DFT results

orthorhombic RhZnGa2 intermetallic (space group No. 63) by r2SCAN meta-GGA => states at the Fermi level per eV per atom of its element (Rh 4d) 0.56, states at the Fermi level per eV per atom of its element (Zn 3d) 0.015, states at the Fermi level per eV per atom of its element (Ga 4s) 0.042, states at the Fermi level per eV per atom of its element (Ga 4p) 0.40
Ba3Pt4Sn4 (space group Immm) by r2SCAN meta-GGA => states at the Fermi level per eV per atom of its element (Ba 5d) 0.42, states at the Fermi level per eV per atom of its element (Pt 5d) 0.29, states at the Fermi level per eV per atom of its element (Sn 5s) 0.040, states at the Fermi level per eV per atom of its element (Sn 5p) 0.62
orthorhombic scandium zinc gallium oxide (Sc4ZnGaO) (space group No. 63) by r2SCAN meta-GGA => states at the Fermi level per eV per atom of its element (Sc 3d) 0.62, states at the Fermi level per eV per atom of its element (Zn 3d) 0.009, states at the Fermi level per eV per atom of its element (Ga 4s) 0.006, states at the Fermi level per eV per atom of its element (Ga 4p) 0.27, states at the Fermi level per eV per atom of its element (O 2p) 0.009
tetragonal Ru4Ga3Sn intermetallic (space group No. 123) by r2SCAN meta-GGA => states at the Fermi level per eV per atom of its element (Ru 4d) 1.36, states at the Fermi level per eV per atom of its element (Ga 4s) 0.035, states at the Fermi level per eV per atom of its element (Ga 4p) 0.13, states at the Fermi level per eV per atom of its element (Sn 5s) 0.034, states at the Fermi level per eV per atom of its element (Sn 5p) 0.12
cubic YNi4Ag intermetallic (space group No. 216) by r2SCAN meta-GGA => states at the Fermi level per eV per atom of its element (Y 4d) 0.49, states at the Fermi level per eV per atom of its element (Ni 3d) 0.86, states at the Fermi level per eV per atom of its element (Ag 4d) 0.031
cubic vanadium nickel nitride (V4Ni2N) (space group No. 227) by r2SCAN meta-GGA => states at the Fermi level per eV per atom of its element (V 3d) 0.79, states at the Fermi level per eV per atom of its element (Ni 3d) 0.48, states at the Fermi level per eV per atom of its element (N 2p) 0.045
rhombohedral LaNiCuAl intermetallic (space group No. 160) by r2SCAN meta-GGA => states at the Fermi level per eV per atom of its element (La 5d) 0.94, states at the Fermi level per eV per atom of its element (La 4f) 0.079, states at the Fermi level per eV per atom of its element (Ni 3d) 0.54, states at the Fermi level per eV per atom of its element (Cu 3d) 0.12, states at the Fermi level per eV per atom of its element (Al 3p) 0.60
orthorhombic Eu2Rh3Ga9 intermetallic (space group No. 63) by r2SCAN meta-GGA => states at the Fermi level per eV per atom of its element (Eu 5d) 0.55, states at the Fermi level per eV per atom of its element (Eu 4f) 1.12, states at the Fermi level per eV per atom of its element (Rh 4d) 0.42, states at the Fermi level per eV per atom of its element (Ga 4s) 0.033, states at the Fermi level per eV per atom of its element (Ga 4p) 0.26
MgPd2In (space group Cmcm) by r2SCAN meta-GGA => states at the Fermi level per eV per atom of its element (Pd 4d) 0.23, states at the Fermi level per eV per atom of its element (In 5s) 0.086, states at the Fermi level per eV per atom of its element (In 5p) 0.51
tetragonal Y(CO3)2 (space group No. 122) by r2SCAN meta-GGA => states at the Fermi level per eV per atom of its element (Y 4d) 0.15, states at the Fermi level per eV per atom of its element (C 2p) 0.006, states at the Fermi level per eV per atom of its element (O 2p) 0.97
tetragonal lanthanum silver zinc germanide (La2AgZn3Ge4) (space group No. 115) by r2SCAN meta-GGA => states at the Fermi level per eV per atom of its element (La 5d) 0.17, states at the Fermi level per eV per atom of its element (La 4f) 0.083, states at the Fermi level per eV per atom of its element (Ag 4d) 0.031, states at the Fermi level per eV per atom of its element (Zn 3d) 0.007, states at the Fermi level per eV per atom of its element (Ge 4s) 0.024, states at the Fermi level per eV per atom of its element (Ge 4p) 0.18
Y3Rh8Sn (space group R3m) by r2SCAN meta-GGA => states at the Fermi level per eV per atom of its element (Y 4d) 0.34, states at the Fermi level per eV per atom of its element (Rh 4d) 0.80, states at the Fermi level per eV per atom of its element (Sn 5s) 0.15, states at the Fermi level per eV per atom of its element (Sn 5p) 0.24
cubic TiWMn2 intermetallic (space group No. 225) by r2SCAN meta-GGA => states at the Fermi level per eV per atom of its element (Ti 3d) 0.18, states at the Fermi level per eV per atom of its element (W 5d) 0.12, states at the Fermi level per eV per atom of its element (Mn 3d) 0.20
CaRh2Al10 (space group Cmcm) by r2SCAN meta-GGA => states at the Fermi level per eV per atom of its element (Ca 3d) 0.15, states at the Fermi level per eV per atom of its element (Rh 4d) 0.15, states at the Fermi level per eV per atom of its element (Al 3p) 0.11
tetragonal Ti5VGa2 intermetallic (space group No. 115) by r2SCAN meta-GGA => states at the Fermi level per eV per atom of its element (Ti 3d) 1.16, states at the Fermi level per eV per atom of its element (V 3d) 1.07, states at the Fermi level per eV per atom of its element (Ga 4s) 0.019, states at the Fermi level per eV per atom of its element (Ga 4p) 0.26
orthorhombic niobium nickel telluride (NbNiTe5) (space group No. 63) by r²SCAN+rVV10 => states at the Fermi level per eV per atom of its element (Ni 3d) 0.25, states at the Fermi level per eV per atom of its element (Nb 4d) 0.28, states at the Fermi level per eV per atom of its element (Te 5s) 0.010, states at the Fermi level per eV per atom of its element (Te 5p) 0.25
tetragonal TbGa6 intermetallic (space group No. 125) by r2SCAN meta-GGA => states at the Fermi level per eV per atom of its element (Tb 5d) 0.23, states at the Fermi level per eV per atom of its element (Ga 4s) 0.028, states at the Fermi level per eV per atom of its element (Ga 4p) 0.082
cubic KZn13 intermetallic (space group No. 226) by r2SCAN meta-GGA => states at the Fermi level per eV per atom of its element (Zn 3d) 0.002
tetragonal Hf2WAu intermetallic (space group No. 123) by r2SCAN meta-GGA => states at the Fermi level per eV per atom of its element (Hf 5d) 0.66, states at the Fermi level per eV per atom of its element (W 5d) 0.81, states at the Fermi level per eV per atom of its element (Au 5d) 0.13
monoclinic Y4AuSe2S (space group No. 10) by r2SCAN meta-GGA => states at the Fermi level per eV per atom of its element (Y 4d) 0.82, states at the Fermi level per eV per atom of its element (Au 5d) 0.067, states at the Fermi level per eV per atom of its element (Se 4p) 0.11, states at the Fermi level per eV per atom of its element (S 3p) 0.057
monoclinic Y8RuGa2 intermetallic (space group No. 12) by r2SCAN meta-GGA => states at the Fermi level per eV per atom of its element (Y 4d) 0.71, states at the Fermi level per eV per atom of its element (Ru 4d) 0.30, states at the Fermi level per eV per atom of its element (Ga 4s) 0.014, states at the Fermi level per eV per atom of its element (Ga 4p) 0.24
orthorhombic BaCu3 intermetallic (space group No. 59) by r2SCAN meta-GGA => states at the Fermi level per eV per atom of its element (Ba 5d) 0.71, states at the Fermi level per eV per atom of its element (Cu 3d) 0.075
orthorhombic Ba2PdCuAl4 intermetallic (space group No. 38) by r2SCAN meta-GGA => states at the Fermi level per eV per atom of its element (Ba 5d) 0.62, states at the Fermi level per eV per atom of its element (Pd 4d) 0.18, states at the Fermi level per eV per atom of its element (Cu 3d) 0.095, states at the Fermi level per eV per atom of its element (Al 3p) 0.46
Ca2AuZnSn2 (space group P-6m2) by r2SCAN meta-GGA => states at the Fermi level per eV per atom of its element (Ca 3d) 0.38, states at the Fermi level per eV per atom of its element (Au 5d) 0.18, states at the Fermi level per eV per atom of its element (Zn 3d) 0.011, states at the Fermi level per eV per atom of its element (Sn 5s) 0.009, states at the Fermi level per eV per atom of its element (Sn 5p) 0.89